First-principles data

HSE12s gives an orthorhombic BaMgAg(001) slab in Pnma, #62 (13.5 Å thick) a work function φ of 2.27 eV.
r2SCAN gives In5Sn in R32 (remark: doubtful: it relaxed to a cell whose proportions differ from the given one's by over 8%) a formation energy from the elements of 0.06 eV per atom.
LDA gives orthorhombic CuZn₃Ga in Cmcm, #63 a formation energy from the elements of -0.03 eV per atom.
HSE06 gives rhombohedral LiBaSr₃B₃N₆ in R3̄m, #166 a conduction-band effective mass of 0.38 m₀.
r2SCAN predicts that monoclinic Pb₂HfZr₅O₁₄ in Pm, #6 has a formation energy from the elements of -3.31 eV per atom.
HSE06 predicts that a tetragonal LaRh₄Sn₆(001) slab in I4̄2m, #121 (4.8 Å thick) has a calculated VBM–CBM gap of 0.00 eV.
HSE06 predicts that rhombohedral Y₂Ir₃Rh in R3̄m, #166 has a calculated VBM–CBM gap of 0.00 eV.
r2SCAN gives a Zn-on-Li substitution (Zn(Li)) in tetragonal NaLiPo in P4/nmm, #129 (substituted fraction x = 1/8) a substitutional energy of 2.36 eV.
LDA predicts that orthorhombic Ba₂SnGe in Amm2, #38 has a bulk modulus K of 37 GPa.
r2SCAN predicts that a t-hafnium oxide(100) slab (7.1 Å thick) (remark: doubtful: the cells may differ in a second way, such as a distortion that only some of them made, so their differences needn't come from the stated change) has an ionization energy of 6.12 eV.
r2SCAN predicts that a cubic CrAsTe(001) slab in P2₁3, #198 (6.3 Å thick) has a net magnetic moment μ of 1.00 μ_B/atom.
r2SCAN+D3(BJ) gives monoclinic MgY₂HfO₆ in P2₁/c, #14 a harmonic average of the effective mass of holes over crystal directions of 1.192 m₀.
LDA+U gives a neutral Ge antisite on the Mn site (Ge(Mn)) in post-perovskite manganese metagermanate (30 atoms per supercell) (remark: not the ground state) a net magnetic moment of the simulation cell (spin only) of 25 μB and a maximum spin magnetic moment on a single atom of 4.663 μB.
PET-OMAD-S (machine-learned potential) predicts that a neutral Si interstitial (Siᵢ) in monoclinic ZrPtSi₂ in P2₁/m, #11 (pure-element reservoirs, 32-atom supercell) has a defect formation enthalpy ΔHf of 2.89 eV.
v2-sregTM predicts that a (101) film of TaAu (about 8 Å thick ({221} on the underlying cubic axes)) has a work function φ of 4.36 eV.
HSE06 gives a Zn-on-In substitution (Zn(In)) (site 3 of 5) in monoclinic In₅Ga₃P₈ in Cm, #8 (substituted fraction x = 1/15) (remark: doubtful: differences from other cells or methods may come from unequal k-meshes, smearings or other settings) a calculated largest gap near EF of 1.350 eV.
r2SCAN predicts that a B2 LaTl(110) slab (13.9 Å thick) has a specific surface energy of 0.79 J m⁻².
r2SCAN+rVV10 gives Sn substituting for Al (next to 4 Pt) in Pt2CuAl3 in P-4m2 (1 in 12) a density of electronic states g(E) within roughly 0.4 eV on either side of the Fermi level of 0.376 states/eV per atom.
HSE06 predicts that orthorhombic Cs₂SnBr₂Cl₂I₂ in Fmmm, #69 has a mixing enthalpy with respect to I4/mmm Cs₂SnBr₄I₂ and I4/mmm Cs₂SnCl₄I₂ of 1.879 meV atom⁻¹.
PBEsol gives a neutral Al vacancy in Sc3InAl2N6 in P2/m (24-atom cell, from the pure elements) (remark: doubtful: this method may have relaxed the cell to another structure than the given one) a defect formation enthalpy ΔHf of 7.17 eV.
r2SCAN predicts that a cubic Ti₂MoAu(110) slab in Fm3̄m, #225 (8.9 Å thick) has a specific surface energy of 2.09 J m⁻².
CAM-B3LYP predicts that neutral H at an interstitial site (Hᵢ) in triclinic MnCl₂Br₂ in P1̄, #2 (30 atoms per supercell) has a calculated largest gap near EF of 3.832 eV, a calculated gap between the highest occupied and lowest unoccupied levels of 3.832 eV, a net magnetic moment of the simulation cell (spin only) of 19 μB and a maximum spin magnetic moment on a single atom of 3.889 μB.
PBEsol predicts that Cu2GeS3 in Imm2 has a density of electronic states g(E) within roughly 0.4 eV on either side of the Fermi level of 0.138 states/eV per atom.
HSE06 predicts that a 2D form of trigonal manganese ditelluride in P3̄m1, #164 (2 layers thick) has a calculated VBM–CBM gap of 0.00 eV.
HSE06 gives a (110) surface slab of ScAu (thickness ≈ 14 Å) a work function φ of 3.73 eV.
HSE06 gives a tetragonal Sc₂InAlN₄(110) slab in P4mm, #99 (4.5 Å thick) a specific surface energy of 1.00 J m⁻².
r2SCAN gives a rhombohedral Mg₄Au₃In(101̄0) slab in R3̄m, #166 (6.8 Å thick) (remark: doubtful: the cells may differ in a second way, such as a distortion that only some of them made, so their differences needn't come from the stated change) a density of electronic states g(E) within roughly 0.2 eV on either side of the Fermi level of 0.344 states/eV per atom.
EV93 gives a Pt-on-Au substitution (Pt(Au)) (site 1 of 3) in orthorhombic Sr₂Au₄ZnAl₃ in C222, #21 (substituted fraction x = 1/12) a density of electronic states g(E) within roughly 0.4 eV on either side of the Fermi level of 0.473 states/eV per atom.
HSE06 gives orthorhombic Mg₂ZnO₃ in Cmmm, #65 an a-axis length of 4.229 Å, a unit-cell parameter b of 12.69 Å, a unit-cell edge length c of 4.226 Å, a theoretical density of 4.745 g cm⁻³, an average distance from each atom to its closest neighbor of 2.105 Å and a minimum interatomic distance of 2.088 Å.
r2SCAN gives the (110) surface of V2Ir3Al in P4/mmm (7.9 Å film) an average distance from each atom to its closest neighbor of 2.539 Å, a slab thickness between the outermost nuclei of 6.529 Å and a minimum interatomic distance of 2.471 Å.
HSE06+D3 gives monoclinic Al₂Ga₄SeS₅ in Cm, #8 a calculated VBM–CBM gap of 2.40 eV.
r2SCAN predicts that InGa3AsBiSb2 in Fmm2 has a volume per atom of 29.5 Å³ per atom.